Computed values

Q: What does DFT-LDA give for MnFe2Pd3 [P2/m] (on the lattice of MnFe2Ni3)?
A: The theoretical band gap Eg is 0.00 eV.

Task: estimate the HSEsol result for Ba2CuO2Cl [R-3m] (+2% biaxial strain in the (0001) plane).
Answer: theoretical min. direct gap 3.764 eV